{"formula": "AgCuO4Sb2", "sg": "#31", "xc": "MACE-MPA-0 (machine-learned potential)", "remark": "doubtful: it relaxed to a cell whose proportions differ from the given one's by over 8%", "volume [Å³/atom]": 15}
{"formula": "AsMnSr", "sg": "#129", "case": "at 4.5 GPa", "xc": "PBEsol", "volume [Å³/atom]": 20}
{"formula": "AgPd5Cd2", "sg": "I4/mmm", "xc": "r2SCAN", "volume [Å³/atom]": 16}
{"formula": "ordered In0.125Ga0.875Te0.25Se0.75", "sg": "#156", "xc": "PET-OMAD-S+D3(BJ) (machine-learned potential)", "volume [Å³/atom]": 25}
{"formula": "ordered Ba0.5Sr0.5Al2S2Se2", "sg": "#21", "xc": "HSE06", "volume [Å³/atom]": 27}
{"formula": "As4Ga4In3Sb3", "sg": "#160", "xc": "PBEsol", "volume [Å³/atom]": 28}
{"formula": "CoFe7", "sg": "#225", "xc": "HSE12s", "volume [Å³/atom]": 13}
{"formula": "Pb5SnS5Se", "sg": "Pm", "case": "+1% uniaxial strain along [100]", "xc": "MS-PBEl", "volume [Å³/atom]": 27}
{"formula": "Al2Ba3In4", "sg": "#12", "case": "at 6 GPa", "xc": "r2SCAN", "volume [Å³/atom]": 28}
{"formula": "CTe2", "sg": "#60", "case": "at 2 GPa", "xc": "r²SCAN+D3(BJ)", "volume [Å³/atom]": 28}
{"formula": "Ba3SnTe4", "sg": "#25", "xc": "SevenNet-0 (machine-learned potential)", "volume [Å³/atom]": 42}
{"formula": "HfPtTe6Zr", "sg": "#156", "xc": "r²SCAN+rVV10", "volume [Å³/atom]": 29}
{"formula": "C4Si3Ti", "sg": "#38", "xc": "sX-LDA", "volume [Å³/atom]": 11}
{"formula": "CoPbSc2", "sg": "#123", "xc": "r2SCAN", "remark": "doubtful: it relaxed to a cell whose proportions differ from the given one's by over 8%", "volume [Å³/atom]": 20}
{"formula": "CsNa2SbSe4", "sg": "#121", "case": "+1.6% uniaxial strain along [100]", "xc": "PBEsol", "volume [Å³/atom]": 33}
{"formula": "H6MoNi", "sg": "#166", "xc": "vdW-DF2", "volume [Å³/atom]": 6}